{"formula": "dissociation of SiHClI into SiHI and Cl in the gas phase", "xc": "PBE0-D3(BJ)//ωB97X-D3(BJ)", "remark": "not checked against measurements", "bond dissociation energy at 0 K [eV]": 3.48}